{"formula": "AlGaS2Se in a single α-In2Se3-type layer with bottom-up stacking S, Al, Se, Ga, S", "case": "polar form: 4-fold metal down, uniform switching, fixed cell, starting 4-fold down and 6-fold up, s = path length over all atoms", "xc": "r²SCAN+rVV10", "remark": "not checked against measurements", "electrostatic potential step at s = 4.58 Å (vacuum above minus below) [V]": 1.83}